First-principles data

We ran r²SCAN+SOC on CdInPS (R3m) and found that its intrinsic carrier concentration at 600 K is 1.9e+14 cm^-3 and its intrinsic carrier concentration at 900 K is 1.7e+16 cm^-3.
We ran r²SCAN+rVV10 and r²SCAN on GeAsSe (Pnna) and found that its frequency of the most intense Raman mode is 193 1/cm, its percent area of the most intense Raman band is 54, its Raman scattering efficiency S of the strongest mode is 14000 ×10⁻⁹ per cm per sr, its total Raman efficiency S_tot is 26000 ×10⁻⁹ per cm per sr and its average electronic dielectric constant is 8.71.
When Zn2Ni3O8 (C2/m) (600 K) is calculated with r²SCAN+U, the cutoff frequency for 50% of the phonon heat transport is 73 1/cm and the cutoff frequency for 90% of the phonon heat transport is 267 1/cm.
We ran r²SCAN on Mn2Al3 (P4132) and found that its ω_max is 374 1/cm, its average phonon frequency ⟨ω⟩ is 237 1/cm, its Θ_D from the first moment of the phonon DOS is 455 K, its width of the largest phonon bandgap is 0 1/cm, its vibrational zero-point energy is 44.1 meV per atom and its constant-volume specific heat capacity at 298 K is 0.582 J g⁻¹ K⁻¹.
When Sn2O3 (C2/m) is calculated with r²SCAN and r²SCAN+rVV10, the highest polar LO phonon frequency is 705 1/cm.
When Cs2NaAuF6 (I4/mmm) is calculated with r²SCAN, the Au–F nearest-neighbor distance is 1.94 Å, the Na–F nearest-neighbor distance is 2.20 Å and the Cs–F nearest-neighbor distance is 3.04 Å.
When double perovskite Ba2CoMoO6 (300 K) is calculated with r²SCAN+U, the percentage ratio of third-order to harmonic forces under classical thermal sampling is 16, the percent 4-phonon contribution to τ⁻¹ of heat-carrying phonons is 8 and the coherence contribution to lattice thermal conductivity in percent is 6.
When AgIn5S8 (F-43m) (600 K) is calculated with r²SCAN, the percentage ratio of third-order to harmonic forces under classical thermal sampling is 28, the percent 4-phonon contribution to τ⁻¹ of heat-carrying phonons is 16 and the coherence contribution to lattice thermal conductivity in percent is 23.
We ran r²SCAN+SOC on p-type transport in As2Se3 (arsenic(III) selenide) (C2/m) (remark: The undoped crystal's own electrons and holes change the coefficient by 10 μV/K or more up to 10¹⁸ per cm³ at 600 K and up to 10¹⁹ at 900 K, and the second set's often at heavier doping and lower temperature too. Those values, of which some even have their sign reversed, hang on the gap, and on giving electrons and holes the same relaxation time. r2SCAN usually makes a gap too narrow. HSE06 gives these bands a gap of 1.03 eV) and found that its thermopower at 300 K for a doping level of 1e+18 cm⁻³ is 614 μV/K, its thermopower at 300 K for a doping level of 1e+19 cm⁻³ is 417 μV/K, its thermopower at 300 K for a doping level of 1e+20 cm⁻³ is 227 μV/K and its thermopower at 300 K for a doping level of 1e+21 cm⁻³ is 66 μV/K.
We ran r²SCAN on ZnScRhO4 (Imma) and found that its rms displacement of O along one axis at 0 K is 5.1 pm, its rms displacement of O along one axis at 300 K is 7.1 pm, its rms displacement of Sc along one axis at 0 K is 4.2 pm, its rms displacement of Sc along one axis at 300 K is 7.0 pm, its rms displacement of Zn along one axis at 0 K is 4.0 pm and its rms displacement of Zn along one axis at 300 K is 7.4 pm.
We ran r²SCAN+rVV10 on SrLa2Se4 (Fd-3m) (600 K) and found that its cutoff frequency for 50% of the phonon heat transport is 29 1/cm and its cutoff frequency for 90% of the phonon heat transport is 106 1/cm.
We ran r²SCAN on Cu2B2Se3S (C2) and found that its √⟨u²⟩ per Cartesian component for Cu at 0 K is 0.048 Å, its √⟨u²⟩ per Cartesian component for B at 0 K is 0.058 Å, its √⟨u²⟩ per Cartesian component for Se at 0 K is 0.037 Å and its √⟨u²⟩ per Cartesian component for S at 0 K is 0.045 Å.
We ran r²SCAN on LiSi2B (P42/nmc) (remark: without LO-TO splitting) and found that its highest Γ-point phonon frequency is 698 1/cm.
We ran r²SCAN on YBi2O4Cl (P4/mmm) and found that its Bi–O nearest-neighbor distance is 2.23 Å, its Y–O nearest-neighbor distance is 2.37 Å and its Bi–Cl nearest-neighbor distance is 3.38 Å.
We ran r²SCAN on ZnIr2Se4 (Fd-3m) (at 300 K) and found that its median mean free path of heat-carrying phonons is 180 nm, its median heat-carrier speed is 2.2 km s⁻¹ and its median lifetime of heat-carrying phonons is 73 ps.
When conduction electrons in MgZn3Se4 (P-43m) is calculated with PBEsol on HSE06 bands, the maximum phonon energy is 39 meV.
When Ra2MgMoO6 (Fm-3m) (600 K) is calculated with r²SCAN, the frequency at which the normalised accumulated lattice thermal conductivity for 100 nm crystallites reaches 50% is 66 1/cm and the frequency at which the normalised accumulated lattice thermal conductivity for 100 nm crystallites reaches 90% is 329 1/cm.
When electrons in BaAgBi (P63/mmc) is calculated with r²SCAN+SOC (remark: The undoped crystal's own electrons and holes change the coefficient by 10 μV/K or more up to 10¹⁹ per cm³ at 300 K, up to 10²⁰ at 600 K and up to 10²⁰ at 900 K, and the second set's often at heavier doping and lower temperature too. Those values hang on the overlap, and on giving electrons and holes the same relaxation time. r2SCAN can close a real gap), the thermopower at 600 K for a doping level of 1e+18 cm⁻³ is -50 μV/K, the thermopower at 600 K for a doping level of 1e+19 cm⁻³ is -79 μV/K, the thermopower at 600 K for a doping level of 1e+20 cm⁻³ is -166 μV/K and the thermopower at 600 K for a doping level of 1e+21 cm⁻³ is -70 μV/K.
Measurements on BaO2 (I4/mmm) find a static permittivity of 10.7 (C11, at 2 MHz). We ran r²SCAN on tetragonal BaO2 (I4/mmm) and found that its average static dielectric constant is 14.4, its average polar optical phonon energy ħω_po is 43 meV and its mean energy of the phonon modes ⟨E_ph⟩ is 31 meV.
In experiments on Y2O3 (Ia-3), the linear thermal expansion coefficient is 6.6 10⁻⁶/K (cubic, ceramic) and the Grüneisen parameter is 1.164 (cubic, polycrystal, 298 K, resonance). When cubic Y2O3 (Ia-3) is calculated with r²SCAN, the orientation-averaged linear expansion coefficient α(300 K) is 6.5 10⁻⁶/K, the average linear CTE (300–1000 K) is 7.7 10⁻⁶/K, the fully quasi-harmonic thermal expansion coefficient at 300 K is 6.7 10⁻⁶/K, the thermodynamic Gruneisen parameter (300 K) is 1.28, the thermal pressure coefficient at 300 K is 2.9 MPa/K and the volumetric expansion from zero-point vibrations relative to the static lattice is 0.61 % of volume.
We ran r²SCAN+SOC on conduction electrons in CdPtF6 (R-3) and found that its maximum S²σ/τ at 300 K is 20 ×10¹⁰ W/(m K² s), its maximum S²σ/τ at 600 K is 34 ×10¹⁰ W/(m K² s) and its maximum S²σ/τ at 900 K is 38 ×10¹⁰ W/(m K² s).
When LiFePO4 (lithium ferrophosphate) (Pnma) is calculated with r²SCAN+U and HSE06, the highest polar LO phonon frequency is 1169 1/cm.
When BaHo2PdO5 (P4/mbm) (300 K) is calculated with r²SCAN, the cutoff frequency for 50% of the phonon heat transport is 62 1/cm and the cutoff frequency for 90% of the phonon heat transport is 303 1/cm.
Experiment gives ThC (Fm-3m) a resistivity of 25 μΩ cm (rock salt). We ran PBEsol+SOC on rock-salt ThC (Fm-3m) and found that its electron-phonon resistivity at 300 K is 65.0 μΩ-cm.